Relaxed structures from a DFT study of interstitial C near the interface of SiO2 on the polar faces of 4H-SiC (model 3)

They can include metastable forms and reference structures, such as a clean host or a free molecule. Learned potentials proposed many of the starting structures, and made any amorphous part.

A periodic cell (C92H8O62Si119, charge -2), relaxed in HSE06:
281
Lattice="11.0972 0 0 -0.4268 11.089 0 -0.2774 0.1456 26.3739" pbc="T T T"
C 4.127 4.502 0.626
C 3.297 7.485 0.619
C 0.047 0.057 0.74
C 8.043 0.795 0.671
C 5.036 1.527 0.703
C 1.967 2.185 0.744
C 10.14 3.015 0.725
C 7.132 3.764 0.683
C 1.169 5.223 0.748
C 5.522 9.651 0.69
C 9.308 5.969 0.78
C 6.325 6.712 0.766
C 0.348 8.173 0.787
C 8.525 8.982 0.805
C 2.419 10.413 0.823
Si 3.723 2.753 1.243
Si 9.783 1.266 1.274
Si 6.744 2.027 1.314
Si 0.738 3.499 1.337
Si 8.855 4.243 1.313
Si 5.855 4.985 1.314
Si 2.877 5.742 1.285
Si 8.043 7.206 1.343
Si 5.03 7.944 1.315
Si 4.195 10.885 1.284
Si -0.093 6.456 1.364
Si 2.042 8.66 1.376
Si 10.242 9.447 1.4
Si 7.191 10.186 1.366
Si 1.635 0.544 1.615
C 9.743 1.272 3.191
C 6.739 2.015 3.196
C 3.735 2.755 3.162
C 0.76 3.493 3.223
C 8.867 4.231 3.204
C 5.872 4.976 3.195
C 2.897 5.726 3.183
C -0.085 6.455 3.242
C 8.032 7.212 3.222
C 5.027 7.938 3.2
C 7.182 10.159 3.232
C 4.18 10.883 3.192
C 2.053 8.664 3.255
C 10.191 9.423 3.273
C 1.627 0.538 3.402
Si 6.314 0.291 3.844
Si 8.453 2.503 3.832
Si 5.449 3.249 3.819
Si 2.471 3.993 3.828
Si 7.592 5.47 3.832
Si 4.599 6.211 3.833
Si 6.741 8.428 3.845
Si 3.357 1.041 3.884
Si 0.324 1.787 3.902
Si 10.578 4.729 3.853
Si 1.623 6.94 3.868
Si 9.741 7.692 3.872
Si 3.757 9.164 3.859
Si 0.781 9.882 3.94
Si 8.894 10.648 3.868
C 6.316 0.282 5.729
C 8.454 2.498 5.722
C 5.458 3.242 5.71
C 2.479 3.985 5.72
C 10.59 4.726 5.738
C 7.597 5.464 5.717
C 4.606 6.206 5.717
C 1.628 6.941 5.748
C 6.742 8.419 5.727
C 3.757 9.163 5.742
C 3.344 1.031 5.76
C 0.336 1.775 5.773
C 9.737 7.687 5.753
C 0.776 9.891 5.804
C 8.885 10.638 5.751
Si 6.741 2.008 6.347
Si 8.882 4.229 6.348
Si 5.886 4.971 6.339
Si 1.626 0.54 6.403
Si 9.731 1.271 6.382
Si 3.757 2.757 6.366
Si 0.775 3.498 6.38
Si 2.905 5.708 6.363
Si -0.079 6.453 6.376
Si 8.026 7.189 6.357
Si 5.035 7.927 6.361
Si 2.058 8.66 6.402
Si 10.159 9.406 6.407
Si 7.173 10.139 6.368
Si 4.188 10.881 6.38
C 9.739 1.261 8.248
C 6.742 1.998 8.22
C 3.752 2.747 8.235
C 8.892 4.226 8.217
C 5.887 4.967 8.21
C 2.904 5.704 8.234
C -0.073 6.456 8.248
C 8.032 7.187 8.226
C 5.035 7.921 8.232
C 7.175 10.127 8.245
C 4.181 10.874 8.249
C 1.623 0.537 8.284
C 0.782 3.49 8.256
C 2.055 8.662 8.274
C 10.162 9.408 8.283
Si 7.177 3.733 8.825
Si 8.034 0.765 8.866
Si 5.025 1.513 8.87
Si 2.059 2.258 8.925
Si 10.168 2.983 8.872
Si 4.177 4.466 8.864
Si 1.2 5.218 8.889
Si 9.315 5.958 8.859
Si 6.326 6.696 8.852
Si 3.332 7.421 8.893
Si 0.346 8.179 8.925
Si 8.461 8.898 8.911
Si 5.463 9.642 8.883
Si 2.476 10.39 8.917
Si -0.511 11.13 8.941
C 8.036 0.75 10.731
C 5.018 1.505 10.742
C 10.172 2.969 10.741
C 7.182 3.729 10.678
C 4.174 4.457 10.729
C 9.329 5.955 10.723
C 6.334 6.696 10.716
C 2.065 2.258 10.825
C 1.196 5.215 10.764
C 3.33 7.409 10.767
C 0.35 8.187 10.811
C 8.471 8.882 10.803
C 5.46 9.634 10.759
C 2.472 10.391 10.796
C -0.514 11.134 10.843
Si 6.744 1.996 11.278
Si 8.901 4.223 11.296
Si 5.891 4.965 11.282
Si 0.763 3.497 11.407
Si 2.905 5.678 11.409
Si -0.074 6.454 11.412
Si 8.04 7.134 11.411
Si 5.035 7.899 11.379
Si 2.072 8.663 11.441
Si 7.178 10.116 11.382
Si 4.182 10.868 11.411
Si 1.629 0.53 11.495
Si 9.703 1.274 11.452
Si 3.788 2.756 11.456
Si 10.17 9.408 11.509
C 6.739 1.972 13.081
C 8.927 4.231 13.109
C 5.874 4.973 13.089
C 5.039 7.873 13.242
C 7.169 10.093 13.246
C 0.737 3.51 13.272
C 2.904 5.648 13.297
C -0.061 6.46 13.284
C 8.043 7.079 13.316
C 2.105 8.665 13.296
C 4.199 10.864 13.296
C 1.631 0.561 13.393
C 9.654 1.291 13.387
C 3.827 2.767 13.392
C 10.173 9.426 13.422
Si 6.343 0.304 13.768
Si 7.553 5.247 13.844
Si 4.632 6.128 13.826
Si 6.76 8.327 13.806
Si 0.287 1.798 13.912
Si 8.303 2.639 13.852
Si 5.663 3.288 13.855
Si 10.538 4.761 13.866
Si 1.671 6.954 13.886
Si 3.383 1.023 13.965
Si 2.443 3.935 13.962
Si 9.742 7.663 13.951
Si 3.819 9.136 13.982
Si 8.825 10.627 13.99
Si 0.883 9.897 14.148
C 7.172 3.723 15.073
O 6.491 0.528 15.378
O 4.817 5.913 15.433
O 1.82 7.035 15.445
H 9.725 7.624 15.427
O 6.784 8.221 15.426
O 0.162 2.05 15.514
O 10.207 4.877 15.484
O 3.508 1.079 15.584
O 2.192 3.747 15.588
O 4.306 9.075 15.586
O 8.496 10.663 15.623
C 1.327 9.974 15.904
H 7.168 3.729 16.158
Si 7.146 11.064 16.441
Si 1.168 2.845 16.518
Si 5.63 8.679 16.465
Si 2.539 0.322 16.684
O 1.282 8.951 16.878
Si 10.615 5.159 17.041
Si 4.527 6.112 17.018
Si 1.712 7.352 17.127
O 0.346 6.466 17.278
O 6.365 9.893 17.255
O 1.846 1.679 17.374
O 3.013 6.298 17.352
O 7.894 1.156 17.48
O 0.314 3.814 17.49
O 5.34 7.461 17.471
O 5.145 4.823 17.787
O 2.914 10.862 17.996
O 9.375 5.496 18.064
O 1.849 7.635 18.845
Si 7.504 1.686 18.929
O 6.856 3.162 18.871
Si 5.555 4.094 19.15
Si 9.603 6.315 19.464
Si 2.535 10.605 19.528
O 10.413 7.722 19.606
O 6.481 0.691 19.716
O 4.37 3.149 19.712
O 8.89 1.704 19.778
Si 0.845 8.268 19.875
O 1.101 9.895 19.857
O 8.105 6.671 19.968
O 3.766 9.665 20.045
O 2.947 0.948 20.326
O 5.92 5.207 20.27
O 10.361 5.22 20.427
O 5.799 7.853 20.565
Si 6.71 6.531 20.739
Si 3.8 2.191 20.884
Si 4.716 8.933 21.103
Si 6.245 0.592 21.323
Si 9 1.707 21.377
O 1.179 7.842 21.443
O 5.026 1.556 21.744
O 5.57 10.15 21.793
O 2.956 3.116 21.903
O 9.374 3.186 21.856
Si 10.314 4.492 21.851
O 10.095 0.68 21.978
O 7.584 1.209 22.002
O 2.648 5.776 22.143
O 3.759 8.143 22.135
O 7.077 6.322 22.319
Si 2.37 7.358 22.393
O 0.647 4.11 22.478
Si 2.234 4.314 22.681
O 9.607 5.5 22.877
O 8.773 9.653 23.263
Si 8.195 5.993 23.415
Si 9.506 11.088 23.422
O 2.003 7.608 23.994
O -0.122 11.079 24.101
O 2.637 4.281 24.273
O 8.624 7.289 24.261
Si 8.072 8.762 24.411
O 9.028 0.826 24.469
O 7.65 4.984 24.529
O 6.467 8.671 24.527
O 5.218 4.06 24.643
O 7.181 2.46 24.67
O 3.974 9.12 24.732
O 5.944 11.142 24.699
O 4.123 6.413 24.797
Si 3.899 4.836 25.136
Si 3.203 7.731 25.102
Si 7.599 1.012 25.193
Si 6.718 3.881 25.208
Si 5.395 9.7 25.211
Si 0.829 0.409 25.558
O 1.377 1.975 25.718
O 8.573 9.41 25.796
O 1.748 10.565 25.791
H 4.765 1.657 25.979
H 9.9 3.181 26.002
H 0.851 5.362 26.025
H 6.062 6.858 26.046
H 9.06 6.135 26.065
H 0.078 8.328 26.065

A periodic cell (C183H16O124Si238, charge +2), relaxed in HSE06:
561
Lattice="10.6704 11.089 0 -11.524 11.089 0 -0.2774 0.1456 26.3739" pbc="T T T"
C 4.13 4.504 0.602
C 3.271 7.499 0.597
C 3.686 15.588 0.643
C 2.849 18.57 0.602
C 1.958 2.185 0.748
C -0.969 3.018 0.735
C 1.156 5.224 0.748
C -5.587 9.639 0.692
C 5.508 9.66 0.688
C -3.493 11.876 0.686
C 7.609 11.888 0.671
C -6.493 12.616 0.705
C 4.597 12.62 0.718
C -1.394 14.104 0.746
C -4.38 14.857 0.685
C 6.693 14.854 0.696
C 0.039 0.056 0.755
C -1.804 5.97 0.793
C -4.79 6.707 0.783
C 6.314 6.718 0.766
C 0.332 8.176 0.801
C -2.584 8.979 0.819
C 8.512 8.981 0.825
C -8.683 10.413 0.84
C 2.406 10.418 0.842
C -0.392 11.147 0.761
C 1.529 13.277 0.765
C 0.725 16.313 0.765
C -2.228 17.06 0.81
C -0.093 19.263 0.803
Si -7.809 13.845 1.232
Si -1.324 1.269 1.28
Si 0.727 3.501 1.338
Si -2.255 4.244 1.322
Si 2.867 5.746 1.262
Si -6.088 7.939 1.317
Si 5.012 7.951 1.302
Si -6.909 10.884 1.285
Si 4.182 10.891 1.292
Si -1.755 12.356 1.285
Si -4.787 13.119 1.314
Si 6.306 13.117 1.32
Si 3.283 13.842 1.259
Si -2.673 15.335 1.335
Si -5.67 16.076 1.304
Si 5.414 16.073 1.327
Si 2.433 16.833 1.288
Si -0.107 6.457 1.369
Si -3.072 7.205 1.353
Si 2.025 8.666 1.383
Si -0.87 9.448 1.413
Si -3.921 10.181 1.374
Si 7.178 10.191 1.367
Si 0.298 14.59 1.352
Si -0.533 17.549 1.382
Si -3.495 18.297 1.36
Si 1.603 19.749 1.38
Si -1.295 20.538 1.414
Si -9.897 11.637 1.625
Si 1.195 11.638 1.633
C 0.745 3.499 3.231
C -2.247 4.237 3.217
C 2.884 5.732 3.175
C -3.084 7.215 3.238
C -6.092 7.94 3.212
C 5.008 7.945 3.199
C -3.933 10.161 3.246
C 7.166 10.165 3.241
C -6.93 10.888 3.201
C 4.164 10.889 3.206
C -1.798 12.366 3.209
C 9.301 12.366 3.204
C -4.799 13.112 3.204
C 6.297 13.109 3.208
C 3.291 13.85 3.182
C -7.803 13.852 3.163
C 0.317 14.589 3.244
C -2.671 15.327 3.228
C -5.665 16.071 3.196
C 5.427 16.069 3.212
C 2.453 16.821 3.196
C -3.51 18.306 3.242
C -0.101 6.458 3.252
C 2.036 8.668 3.267
C -0.924 9.426 3.29
C -0.527 17.55 3.265
C 1.611 19.755 3.268
C -1.349 20.516 3.291
C -9.911 11.633 3.416
C 1.183 11.633 3.423
Si 2.457 4.002 3.821
Si -3.525 5.474 3.838
Si 4.583 6.217 3.825
Si -4.378 8.432 3.85
Si 6.721 8.435 3.846
Si -5.226 11.387 3.845
Si 5.872 11.386 3.846
Si -3.089 13.599 3.838
Si 8.01 13.598 3.835
Si -6.09 14.346 3.816
Si 5.006 14.343 3.825
Si 2.027 15.092 3.837
Si -3.95 16.565 3.84
Si 4.152 17.305 3.841
Si 0.309 1.794 3.904
Si -0.536 4.734 3.854
Si 1.608 6.942 3.863
Si -1.375 7.695 3.875
Si -7.358 9.171 3.864
Si 3.741 9.169 3.858
Si 0.764 9.886 3.945
Si -2.222 10.653 3.872
Si 8.878 10.654 3.872
Si -8.181 12.139 3.882
Si 2.914 12.137 3.89
Si -0.121 12.884 3.91
Si -0.962 15.827 3.867
Si 1.18 18.036 3.879
Si -1.8 18.787 3.883
Si 0.339 20.976 3.946
C 2.459 3.998 5.727
C -0.53 4.735 5.75
C -3.524 5.471 5.735
C 4.584 6.215 5.724
C -4.38 8.427 5.745
C 6.719 8.428 5.741
C -5.228 11.383 5.74
C 5.872 11.381 5.741
C -3.092 13.601 5.739
C 8.006 13.598 5.736
C -6.085 14.344 5.719
C 5.011 14.341 5.726
C 2.031 15.088 5.742
C -3.949 16.563 5.737
C 4.155 17.304 5.737
C 0.317 1.786 5.785
C 1.608 6.947 5.757
C -1.382 7.692 5.767
C -7.362 9.173 5.76
C 3.737 9.172 5.754
C 0.756 9.899 5.819
C -2.234 10.647 5.766
C 8.866 10.646 5.766
C -8.198 12.134 5.77
C 2.899 12.132 5.777
C -0.112 12.877 5.791
C -0.955 15.829 5.762
C 1.181 18.04 5.771
C -1.807 18.784 5.774
C 0.331 20.99 5.82
Si -2.238 4.239 6.349
Si -4.805 13.109 6.346
Si 6.294 13.108 6.345
Si -5.661 16.071 6.342
Si 5.434 16.07 6.346
Si 0.755 3.511 6.375
Si 2.885 5.716 6.36
Si -0.1 6.458 6.372
Si -3.095 7.196 6.356
Si -6.088 7.936 6.368
Si 5.014 7.934 6.359
Si 2.039 8.665 6.392
Si -0.961 9.412 6.397
Si -3.948 10.149 6.363
Si 7.155 10.146 6.365
Si -6.93 10.893 6.379
Si 4.171 10.892 6.373
Si -9.916 11.641 6.399
Si 1.179 11.641 6.393
Si -1.818 12.374 6.376
Si 9.283 12.371 6.378
Si -7.785 13.86 6.362
Si 3.311 13.861 6.366
Si 0.326 14.603 6.384
Si -2.664 15.331 6.355
Si 2.456 16.809 6.377
Si -0.525 17.554 6.389
Si -3.518 18.288 6.363
Si 1.61 19.759 6.409
Si -1.383 20.504 6.409
C -2.231 4.242 8.233
C -3.092 7.194 8.242
C -4.807 13.103 8.234
C 6.289 13.102 8.232
C -7.794 13.857 8.247
C -2.656 15.334 8.241
C -5.665 16.07 8.232
C 5.429 16.068 8.235
C -3.513 18.289 8.249
C 0.758 3.508 8.268
C 2.879 5.716 8.254
C -0.096 6.466 8.265
C -6.093 7.931 8.258
C 5.01 7.929 8.251
C 2.033 8.668 8.286
C -0.962 9.415 8.294
C -3.949 10.141 8.255
C 7.154 10.136 8.256
C -6.94 10.89 8.264
C 4.161 10.888 8.258
C -9.923 11.641 8.296
C 1.172 11.641 8.295
C -1.815 12.369 8.256
C 9.286 12.365 8.256
C 3.301 13.856 8.253
C 0.329 14.599 8.279
C 2.45 16.809 8.272
C -0.52 17.562 8.283
C 1.604 19.763 8.299
C -1.382 20.506 8.302
Si -4.373 14.838 8.827
Si 6.725 14.836 8.826
Si 2.037 2.278 8.911
Si -0.954 2.998 8.865
Si 4.15 4.482 8.875
Si 1.177 5.231 8.895
Si -1.805 5.971 8.863
Si -4.799 6.706 8.856
Si 6.308 6.707 8.856
Si 3.31 7.426 8.891
Si 0.322 8.183 8.905
Si -2.672 8.907 8.889
Si -5.662 9.655 8.877
Si 5.444 9.652 8.872
Si -8.645 10.401 8.913
Si 2.458 10.397 8.883
Si -0.547 11.146 8.901
Si 10.559 11.144 8.925
Si -3.519 11.87 8.86
Si 7.579 11.866 8.854
Si -6.525 12.621 8.866
Si 4.574 12.622 8.861
Si 1.608 13.372 8.905
Si -1.383 14.089 8.871
Si 3.72 15.573 8.882
Si 0.747 16.325 8.913
Si -2.228 17.066 8.875
Si 2.874 18.528 8.915
Si -0.101 19.284 8.942
Si -3.083 20.001 8.914
C -0.954 2.987 10.746
C -3.943 3.748 10.693
C -4.794 6.705 10.736
C -3.517 11.856 10.744
C 7.57 11.854 10.729
C -4.368 14.839 10.692
C -5.21 17.8 10.736
C 4.14 4.483 10.771
C 1.17 5.236 10.798
C -1.788 5.975 10.752
C 3.304 7.414 10.806
C 0.326 8.197 10.832
C -2.674 8.89 10.804
C -5.664 9.646 10.765
C 5.435 9.646 10.762
C -8.649 10.407 10.81
C 2.451 10.398 10.786
C -0.556 11.149 10.824
C 10.55 11.152 10.838
C -6.533 12.619 10.753
C 4.558 12.617 10.752
C -9.484 13.376 10.822
C 1.609 13.376 10.831
C -1.381 14.076 10.759
C 3.707 15.569 10.781
C 0.741 16.322 10.819
C -2.21 17.069 10.762
C 2.864 18.523 10.824
C -3.074 19.99 10.83
C -0.096 19.298 10.865
Si -2.223 4.237 11.296
Si -4.809 13.109 11.277
Si 6.291 13.105 11.269
Si -2.655 15.336 11.298
Si -5.656 16.071 11.289
Si 5.438 16.065 11.293
Si 0.731 3.51 11.4
Si -0.098 6.46 11.435
Si -3.092 7.14 11.412
Si -6.084 7.914 11.38
Si 5.025 7.913 11.37
Si 2.057 8.67 11.389
Si -0.991 9.417 11.402
Si -3.96 10.136 11.371
Si 7.151 10.135 11.374
Si -6.934 10.89 11.387
Si 4.169 10.887 11.371
Si -9.925 11.649 11.434
Si 1.17 11.645 11.36
Si -1.859 12.389 11.438
Si 9.235 12.378 11.418
Si 0.296 14.601 11.416
Si -3.505 18.245 11.425
Si 2.866 5.687 11.455
Si -9.054 8.7 11.487
Si -7.769 13.863 11.459
Si 3.33 13.861 11.46
Si 2.44 16.799 11.457
Si -0.52 17.57 11.456
Si -1.381 20.527 11.51
C -2.198 4.252 13.122
C -4.809 13.086 13.089
C 6.277 13.082 13.081
C -2.627 15.345 13.119
C -5.677 16.078 13.103
C 5.415 16.067 13.11
C 5.017 7.881 13.246
C -3.966 10.108 13.248
C 0.701 3.524 13.282
C -3.088 7.095 13.338
C -6.076 7.879 13.256
C 7.128 10.11 13.251
C -6.911 10.884 13.275
C 4.173 10.88 13.27
C 1.165 11.646 13.303
C -9.927 11.687 13.319
C 9.175 12.393 13.347
C 0.273 14.596 13.319
C 2.857 5.676 13.42
C -0.074 6.482 13.36
C -9.021 8.732 13.425
C 2.086 8.695 13.373
C -1 9.434 13.4
C -1.892 12.403 13.416
C -7.732 13.873 13.439
C 2.436 16.786 13.403
C -0.493 17.583 13.376
C -3.504 18.197 13.353
C 3.344 13.857 13.472
C -1.379 20.555 13.475
Si 0.745 9.903 13.562
Si 0.229 1.803 13.838
Si -2.821 2.651 13.843
Si 4.627 6.137 13.843
Si -4.368 8.345 13.827
Si 6.735 8.352 13.825
Si -5.209 11.425 13.769
Si 5.893 11.422 13.757
Si -0.596 4.753 13.885
Si -3.574 5.253 13.862
Si 3.865 9.159 13.946
Si -8.171 12.116 13.913
Si 2.917 12.088 13.891
Si -0.161 12.877 13.892
Si -3.259 13.762 13.865
Si -5.885 14.394 13.872
Si 5.22 14.386 13.882
Si -1.033 15.868 13.874
Si -3.999 16.361 13.862
Si 4.201 17.228 13.855
Si 2.383 3.91 14.025
Si 1.632 6.972 14.005
Si -1.409 7.649 13.971
Si -7.246 9.161 13.961
Si -2.352 10.669 13.978
Si 8.766 10.667 13.99
Si 1.965 15.06 13.997
Si 1.218 18.1 14.028
Si -1.818 18.779 14.006
Si -10.298 10.004 14.065
C -3.94 3.723 15.089
C -4.377 14.834 15.091
O 0.069 1.908 15.448
O -4.382 8.233 15.449
O 6.688 8.254 15.449
O -5.049 11.64 15.383
O 5.967 11.634 15.377
O -0.903 4.869 15.518
O 4.849 5.949 15.452
H -1.407 7.699 15.452
O 2.855 11.812 15.537
O -8.107 11.938 15.534
O 0.025 12.825 15.542
O -1.37 15.954 15.497
O 4.405 16.993 15.465
H -1.839 18.746 15.488
O 1.76 7.279 15.631
O -6.857 9.125 15.589
O 4.2 9.133 15.583
O -2.627 10.646 15.618
O 8.419 10.696 15.62
O 1.635 14.929 15.645
O 2.047 3.654 15.656
O -10.095 10.262 15.707
O 1.351 18.294 15.664
H -3.93 3.717 16.174
H -4.383 14.836 16.175
Si 7.071 11.103 16.439
Si 1.009 2.675 16.508
Si -5.539 8.711 16.479
Si 5.538 8.733 16.474
Si -3.982 11.073 16.45
Si 0.686 13.947 16.527
Si -9.138 11.273 16.589
C 0.612 10.615 16.911
Si 4.706 6.042 17.047
O -0.285 9.966 16.993
Si 2.292 11.744 16.989
Si -0.577 4.928 17.105
Si -1.063 16.038 17.079
Si 4.275 17.1 17.066
Si 1.875 6.8 17.181
Si 1.433 17.864 17.223
O -4.786 9.916 17.262
O 6.265 9.946 17.259
O -9.832 12.558 17.317
O 3.163 5.895 17.444
O -0.491 14.553 17.43
O 0.029 3.485 17.507
O 0.586 5.949 17.457
O -5.859 7.488 17.483
O 5.201 7.527 17.489
O -3.565 12.234 17.471
O 7.403 12.292 17.451
O 1.641 13.079 17.54
O 0.155 16.969 17.468
O 2.74 16.972 17.492
O -8.39 10.554 17.808
O -6.035 15.937 17.764
O 5.039 15.885 17.791
O 3.034 10.86 18.044
O -2.219 16.639 18.028
O -1.729 5.537 18.072
O 1.859 7.953 18.323
O 1.394 18.948 18.416
Si -3.907 12.747 18.95
O -4.487 14.252 18.933
Si 7.173 12.731 18.967
O 6.648 14.259 19.024
Si -5.791 15.179 19.169
Si 5.342 15.193 19.223
O -0.499 7.708 19.423
Si -8.52 10.558 19.423
O -1 18.755 19.436
Si -1.425 6.348 19.476
Si -1.878 17.383 19.464
Si 2.715 10.6 19.646
O -7.048 14.266 19.606
Si 1.006 8.265 19.691
O -4.979 11.776 19.682
O 6.086 11.785 19.729
O 8.594 12.578 19.721
O 4.11 14.265 19.737
Si 0.498 19.326 19.728
O -9.936 9.846 19.832
O 1.246 9.897 19.767
O -2.518 12.718 19.782
O -7.264 9.653 19.916
O -2.872 6.814 19.995
O -8.473 12.055 20.049
O 3.892 9.598 20.053
O -3.313 17.773 20.058
O -5.026 5.273 20.281
O 2.689 12.055 20.324
O -5.512 16.302 20.288
O -1.076 16.267 20.336
O -0.657 5.297 20.444
O -5.215 7.915 20.475
O 5.945 7.859 20.58
Si -7.683 13.29 20.746
Si -4.285 6.629 20.753
Si -4.718 17.601 20.817
Si 3.521 13.326 20.929
Si -6.315 8.967 21.031
O 1.513 7.708 21.122
Si 4.882 8.924 21.153
O 0.955 18.737 21.174
Si -5.244 11.715 21.294
Si 8.733 12.695 21.323
Si 5.931 11.71 21.355
Si -2.475 12.815 21.394
O -1.481 3.089 21.667
O -5.507 10.186 21.745
O -6.504 12.649 21.651
O -8.603 14.176 21.725
Si -0.71 4.478 21.838
O 5.676 10.177 21.81
O 4.713 12.669 21.797
O -2.106 14.315 21.815
Si -1.144 15.606 21.81
O 2.591 14.19 21.893
O -7.266 8.151 22.036
O 9.741 11.63 21.978
O -1.41 11.785 22.021
O 7.278 12.344 21.966
O -3.93 12.373 21.97
O 2.83 5.731 22.093
O 3.916 8.125 22.15
O 2.372 16.814 22.119
O -3.969 6.446 22.326
Si 2.539 7.304 22.321
Si 2.061 18.394 22.309
O 0.289 15.223 22.415
O -4.411 17.349 22.385
O 0.73 4.225 22.487
Si 2.334 4.285 22.628
Si 1.87 15.389 22.686
O -1.832 16.698 22.761
O -1.571 5.342 22.866
O 8.802 9.556 23.28
O -2.359 9.685 23.284
Si -2.894 6.008 23.439
Si 9.521 10.999 23.445
Si -3.242 17.021 23.442
Si -1.606 11.106 23.469
O 2.027 7.639 23.854
O 1.624 18.693 23.873
O -11.213 11.027 24.129
O -0.135 11.068 24.13
O 2.775 4.195 24.195
O -2.349 7.3 24.223
O 2.208 15.34 24.277
Si -2.999 8.738 24.429
O 8.586 11.853 24.437
O -2.952 18.306 24.35
Si -3.467 19.804 24.444
O 6.447 8.695 24.517
O -2.506 11.978 24.479
O -3.621 15.862 24.475
O -3.547 5.075 24.553
O -4.599 8.573 24.569
O -6.174 15.351 24.606
O -7.094 9.075 24.7
O 3.953 9.158 24.713
O -5.097 11.046 24.674
O 5.923 11.18 24.696
O -4.512 13.47 24.699
O 6.843 13.59 24.668
O 4.771 15.085 24.665
O 4.064 6.448 24.771
O 3.679 17.467 24.789
Si 3.951 4.863 25.112
Si -7.9 7.709 25.069
Si 3.165 7.773 25.066
Si -5.677 9.633 25.217
Si 5.379 9.73 25.207
Si -3.947 12.071 25.211
Si 7.18 12.112 25.189
Si -4.737 14.959 25.204
Si 6.284 14.975 25.222
Si 3.469 15.894 25.157
Si -10.695 11.484 25.576
Si 0.393 11.496 25.584
O 1.367 1.967 25.724
O 0.943 13.062 25.74
O -2.521 9.408 25.812
O 8.562 9.386 25.814
O -9.347 10.554 25.807
O 1.735 10.556 25.809
H -1.213 3.183 26.011
H 0.821 5.361 26.024
H 6.058 6.869 26.045
H -6.759 12.74 25.981
H 4.32 12.752 25.994
H -1.637 14.276 26.022
H 0.399 16.451 26.041
H -2.052 6.137 26.077
H -5.049 6.845 26.063
H 0.054 8.336 26.078
H -2.473 17.221 26.095
H -0.371 19.418 26.081
